Computed values

[hybrid DFT (HSE06)] H_i in a-In-Ga-Zn-O (In:Ga:Zn = 2:1:1), mean over samples, Fermi level at the conduction band minimum, against ½H2 (remark: a learned potential made the glass; not checked against measurements): formation energy E^f[X^q] of the lowest-energy site, q = +1 = -1.25 eV, defect formation energy at the lowest-energy site (q = -1, only the hydride counted for q = -1) = 0.78 eV
[CCSD(T)-corrected RPA+rSE//r2SCAN+rVV10] H₂S adsorbed on silicon (100)-(2×1) terminated with one Br per dimer atom, coverage 0.85 per nm², intact (remark: not checked against measurements): binding energy to the surface (negative if bound) = -0.20 eV
[HSE06 (partly with r2SCAN force constants) + T-matrix and Boltzmann transport] wurtzite aluminum nitride (space group No. 186), Ce incorporated on the Al sublattice, charge +1, no free-carrier scattering, 1e20 defects/cm³, averaged over directions (remark: the same calculation in r2SCAN missed its lab check on dopants that give free carriers; the defect's scattering is probably a little low): phonon thermal conductivity at 300 K with defect-induced force-constant changes but no mass difference = 143 W/(m·K)
[HSE06 + transition-state theory with r2SCAN prefactors] O vacancy that has trapped two H in amorphous In–Ga–Zn oxide of composition In:Ga:Zn = 1:4:1, mean over sites (remark: a learned potential made the glass; not checked against measurements): log10 of the per-second rate, lowest barrier, for 2 M–H → H₂ at charge 0 and 100 °C = -5.6, log10 of the per-second rate, lowest barrier, for 2 M–H → H₂ at charge 0 and 250 °C = -0.2, log10 of the per-second rate, lowest barrier, for 2 M–H → H₂ at charge 0 and 400 °C = 2.9